compound; system; theory; remark; E_ads of the molecule (negative = bound) [eV]
amorphous SiO2 with 4.1 OH per nm²; "tetrakis(dimethylamido)titanium adsorbed on a full inhibitor layer of acetic acid (bound by AcOH + OH* → C2H3O2* + H2O; 3.4 per nm²), 1.45 nm² cell"; ωB97M-V//r2SCAN+rVV10; "not checked against measurements; one patch of a glass that a learned potential made; the slab has a lower form"; -0.82
Ru(0001) (clean surface); "tricarbonyl(trimethylenemethane)ruthenium adsorbed on a full inhibitor layer of iodoethane (bound by EtI → C2H4* + I* + ½ H2; 2.5 per nm²), less one molecule per cell,, 1.57 nm² cell"; optB88-vdW//r2SCAN+rVV10; "not checked against measurements; the inhibitors move aside, over an unknown barrier"; -2.72
a-Si₃N₄ with an areal density of 4.3 per nm² for NH₂ and 4.3 per nm² for NH; "(2,4-dimethylpentadienyl)(ethylcyclopentadienyl)ruthenium adsorbed on a full inhibitor layer of acetic acid (bound by AcOH + NH2* → C2H3O2* + NH3; 4.3 per nm²), less one molecule per cell,, 1.16 nm² cell"; rev-vdW-DF2//r2SCAN+rVV10; "not checked against measurements; one patch of a glass that a learned potential made; the slab has a lower form"; -0.91